Simulation summary

orthorhombic nickel germanide (011) surface, sites: 2 by the study of adsorption in the RPA (on RPBE's orbitals and structures) → energy of CO on one atom less that at its best other site, in the RPA -0.34 eV
Ti2TaAl2C2 (R-3m), (0001) surface, sites: 2 by the study of adsorption in the RPA (on RPBE's orbitals and structures) → energy of CO on one atom less that at its best other site, in the RPA 0.47 eV
Ni2Te (0001) surface (P-3m1), sites: 2 by the study of adsorption in the RPA (on RPBE's orbitals and structures) → energy of CO on one atom less that at its best other site, in the RPA 0.67 eV
Pd2V3C2 (0001) surface (R-3m), sites: 2 by the study of adsorption in the RPA (on RPBE's orbitals and structures) → energy of CO on one atom less that at its best other site, in the RPA -0.11 eV
AlNiSi (111) surface (F-43m), sites: 2 by the study of adsorption in the RPA (on RPBE's orbitals and structures) → energy of CO on one atom less that at its best other site, in the RPA -0.42 eV
AlPdMg (001) surface (Pnma), sites: 2 by the study of adsorption in the RPA (on RPBE's orbitals and structures) → energy of CO on one atom less that at its best other site, in the RPA -0.12 eV